crystal  symmetry  case  method  remark  result
Si(100)-(2×1) surface with every surface dimer terminated by one F per atom  -  etch step (*Si)2(*SiF)Si• + COF2(g) → (*Si)2(*SiF)SiF + COF(g) (the dangling bond taking F from COF2), 1.18 nm² surface cell  HSE06-D3(BJ)//r2SCAN+rVV10  this method missed its lab check on barriers; semilocal DFT tends to lower or remove radicals' barriers  reaction barrier with respect to the adsorbed reactant 1.54 eV; saddle-point energy relative to the separated reactants 1.18 eV; reverse activation barrier relative to the adsorbed products 1.72 eV; overall energy barrier, desorption included (largest energy rise from any state to any later state) 1.54 eV
gaseous Hf(NH2)(NMe2)3  -  name: amidotris(dimethylamido)hafnium  ωB97M-V//ωB97X-D3(BJ)  -  change in cation energy upon geometry optimization from the neutral structure -0.66 eV
quartz (silicon(IV) oxide)  P3_221  substitutional platinum on the silicon site (PtSi)  r2SCAN with HSE06 band edges  spin-orbit coupling matters here, and is left out; less sure for a partly filled d or f shell; the host's gap may be too narrow  (+1/0) level relative to the valence band maximum 1.71 eV; (+1/0) level's depth below the conduction band minimum 6.08 eV; (0/-1) level relative to the valence band maximum 3.72 eV; (0/-1) level's depth below the conduction band minimum 4.07 eV; (-1/-2) level relative to the valence band maximum 5.51 eV; (-1/-2) level's depth below the conduction band minimum 2.28 eV
AlMe3 adsorbed on Mo(110), with half a layer of O in threefold hollows (2×1)  -  coverage 0.89 per nm², reacted: split into AlC2H6 (on O) and CH3 (on Mo), 1 Al-C bond opened  r2SCAN+rVV10  not checked against measurements; counts from the monomer, though the vapour can be largely dimers; other products may be lower  E_ads for reactive adsorption from the gas phase (negative if exothermic) -2.70 eV
amorphous InGaZnO4 of low density (4.75 g/cm³)  -  O atom (bonded to 1 In, 1 Ga and 1 Zn at 1.80 to 2.08 Å), defect-free, quenched sample 4  HSE06 on r2SCAN geometries  such values missed their lab check; a learned potential made the glass  C_Q (e²qQ/h) of ¹⁷O 5.13 MHz
fourth transition state in the aqueous cleavage of the Ge-Sn bond of GeF3-SnH3 (a cluster model of GeSn) by F⁻  -  3 further explicit waters, etchant at 1 mol/L, associative path; at this point: Ge-O forms  B3LYP-D4/C-PCM  -  Ge(central)–Sn(leaving) bond length 4.653 Å; imaginary frequency (absolute value) 55 1/cm; bond-forming Ge–O distance 3.265 Å; angle between the forming bond and the leaving-group bond 105 °
the reaction Ru(C2H5)Cp(CO)2* + O* → Ru(cyclo[CCHCHCHCH])(C2H5)(CO)2* + OH* on Ru(10-11)  -  -  r2SCAN+rVV10//rev-vdW-DF2  the same calculation in rev-vdW-DF2 missed its lab check; a lower minimum lies just before the saddle  energy barrier measured from the isolated adsorbed reactants 0.75 eV
clean W(110)  -  reaction Mo(C6H6)2 → C12H11Mo* + H* (by C-H scission) at a full inhibitor layer of aniline (bound by aniline → C6H6N* + ½ H2; 2.0 per nm²), less one molecule per cell,, 1.48 nm² supercell  r2SCAN+rVV10  an unconfirmed saddle  transition-state C–H distance (reacting atoms) 1.46 Å; transition-state H–W distance (reacting atoms) 1.82 Å; transition-state C–W distance (reacting atoms) 2.16 Å
gas-phase reaction SnH3(iPr) → SnH4 + propene  -  -  CCSD(T)//PBE0-D3(BJ)  not checked against measurements  reaction enthalpy at 298 K 90.4 kJ/mol
Ta5N6  P63/mcm  r2SCAN structure  LAK + Boltzmann transport with a constant mean free path  not checked against measurements  relative resistivity change in a transverse magnetic field (orbital effect, averaged over three axes, B times mean free path of 100 T nm) 2.2 %; relative resistivity change in a transverse magnetic field (orbital effect, averaged over three axes, B times mean free path of 1000 T nm) 39 %; longitudinal orbital magnetoresistance Δρ/ρ at Bℓ = 100 T nm, averaged over three axes 1.0 %; longitudinal orbital magnetoresistance Δρ/ρ at Bℓ = 1000 T nm, averaged over three axes 16 %
near-interfacial V_O defect with one N atom added, a-HfO2 on a-InGaZn4O7  -  a-HfO2 side of interface 1, d = 1.0 Å  HISS  one site in one model; a nearby site is lower; a lower state of another sort isn't counted; includes a wider rearrangement of the stack; the same calculation in HSE06 missed its lab check  (+3/+2) charge transition level above the VBM of amorphous InGaZn4O7 1.81 eV
shorted FeCAP made of (001)-oriented Pca21 Hf0.5Zr0.5O2 and Mo(110) electrodes  -  8 cation planes thick, ordered alloy, bcc Mo strained to fit the film, abrupt single-domain model, polarization counted from cubic fluorite, with 1/6 O removed for each outermost cation at its top interface, at the top electrode  PBEsol with a finer k-mesh on r2SCAN+rVV10 geometries  the same calculation in r2SCAN+rVV10 missed its lab check; includes any change in the interface's bonding  n-type Schottky barrier for P away from the electrode relative to P toward it 0.14 eV
gas-phase ligand-exchange reaction BCl3 + BH3 → BHCl2 + BH2Cl  -  -  ωB97X-D3(BJ)  -  singlet TS entropy with respect to the isolated reactants (step 1 of 2, 298 K, 1 bar) -131.5 J/(mol K); change in zero-point energy from the free reactants to the transition state of step 1 of 2 on the singlet surface 9.2 kJ/mol
the reaction CH2C(O)CHCCHCH* + O* → CH2C(O)CHCCHC* + OH* on Rh(111)  -  -  harmonic transition-state theory on rev-vdW-DF2  this method missed its lab check on barriers  base-10 logarithm of the per-site forward rate constant in s⁻¹ at 200 °C and unit coverages -1.6; base-10 logarithm of the per-site forward rate constant in s⁻¹ at 300 °C and unit coverages 1.0; base-10 logarithm of the per-site forward rate constant in s⁻¹ at 400 °C and unit coverages 2.8; log₁₀(k_−1/s⁻¹), reverse step, per site with θ = 1 for each reacting adsorbate, T = 300 °C 3.4
TiO2 in the rutile structure with Ti partially replaced by Lu and Ta (1 and 1, respectively, in 8 formula units)  -  most stable arrangement identified, unstressed, Cm (No. 8), ideal rutile frame with a ≤ b, mechanically clamped monodomain at 0 K  r2SCAN+rVV10 with PBEsol's Born charges and ε∞  this method missed its lab check; a very soft mode makes the permittivity uncertain along one axis; functionals disagree over twofold along one direction; the cell is polar, so this may be a frozen ferroelectric's response; undoped rutile TiO2 comes out much too soft  lowest principal static dielectric constant 109; intermediate principal static dielectric constant 115; ε_static (largest eigenvalue) 387
bare amorphous HfO2 surface  -  reaction MoCl5 → MoCl4* + Cl*, 1.19 nm² supercell  r2SCAN+rVV10  not checked against measurements; one patch of a glass that a learned potential made  reaction energy to the adsorbed products relative to the separated reactants (annealed surface) -3.83 eV